Computed values

crystal & case & method & electron affinity χ [eV] \\
\hline
In3GaSe3S & isolated sheet, both in-plane lattice constants changed by +0.75% & DFT (r2SCAN) & 4.39 \\